Q: What does PBEsol give for a (110) film of InGaBi2 (about 13 Å thick (on the ordered crystal's own axes), with P for the outermost Bi)?
A: The theoretical VBM–CBM gap is 0.00 eV.

Task: estimate the PET-OMat-S (machine-learned potential) result for the Pt(Co) defect in B2 cobalt aluminide (1 out of 16).
Answer: substitutional energy -0.45 eV

Task: estimate the r²SCAN+SOC result for a (001)-oriented monoclinic Sc2W2C3 surface in C2/m, no. 12 (thickness t = 15.5 Å).
Answer: work function Φ 4.37 eV

Q: What does r²SCAN+SOC give for tetragonal Ca5Ag in P4/mmm, no. 123 (remark: doubtful: it includes the strain energy of another functional's geometry)?
A: The E_f is -0.09 eV atom⁻¹.

Q: What does r2SCAN give for a (110)-oriented tetragonal Ti2MoCu surface in P4/mmm, no. 123 (thickness t = 8.9 Å)?
A: The average nearest-neighbor distance is 2.593 Å, the separation of the film's two opposite outermost atomic planes is 6.602 Å and the min. internuclear distance is 2.578 Å.

Task: estimate the N12 result for the Al(Mg) defect (site 2 of 3) in tetragonal Mg5RhCu4 in P4/mmm, no. 123 (1 out of 20).
Answer: D(E) averaged from about 0.4 eV below to about 0.4 eV above E_F 0.321 states/eV per atom

Q: What does PBEsol give for a (100)-oriented orthorhombic W2B3 surface in Imm2, no. 44 (thickness t = 7.6 Å)?
A: The work function Φ is 5.14 eV.

Q: What does r2SCAN give for the Bi(Sn) defect (site 6 of 7) in orthorhombic Sn7Si9 in Pmm2, no. 25 (1 out of 14)?
A: The substitutional energy is 0.98 eV.

Q: What does HSE06 give for the V(Ta)^0 defect in tetragonal Ta4AlGe in I422, no. 97 (24-atom supercell, elemental reference states) (remark: doubtful: it includes the strain energy of another functional's geometry)?
A: The defect formation energy is 3.02 eV.

Task: estimate the r2SCAN result for the Fe(Os) defect in C15 ThOs2 (1 out of 16).
Answer: D(E) averaged from about 0.4 eV below to about 0.4 eV above E_F 0.923 states/eV per atom, spin polarization near the Fermi level -3.12 %, total spin moment per cell 2.076 Bohr magnetons and maximum site-projected spin moment 2.830 Bohr magnetons

Task: estimate the PBEsol result for tetragonal NbNiAl2 in I-4m2, no. 119.
Answer: D(E) averaged from about 0.2 eV below to about 0.2 eV above E_F 0.855 states/eV per atom and avg. Fermi velocity v_F 2.905 10⁵ m/s

Task: estimate the PBEsol result for the Ir(V)^0 defect (site 1 of 3) in tetragonal V7Ir in I4/mmm, no. 139 (32-site supercell).
Answer: D(E) averaged from about 0.4 eV below to about 0.4 eV above E_F 0.820 states/eV per atom

Task: estimate the SevenNet-l3i5 (machine-learned potential) result for orthorhombic Ag2In3Bi in Fmm2, no. 42.
Answer: cell volume per atom 24.8 Å³/atom

Q: What does AM05 give for the In(Ge) defect in orthorhombic YAlGeO5 in Pbam, no. 55 (1 out of 4)?
A: The total spin moment per cell is 0.999 Bohr magnetons and the maximum site-projected spin moment is 0.125 Bohr magnetons.

Q: What does HISS give for NbNi2Sn in Fm-3m?
A: The D(E) averaged from about 0.4 eV below to about 0.4 eV above E_F is 0.338 states/eV per atom.

Task: estimate the LDA result for the Ba(Sr) defect in tetragonal strontium molybdate (1 out of 8) (remark: doubtful: it includes the strain energy of another functional's geometry).
Answer: substitutional energy 0.30 eV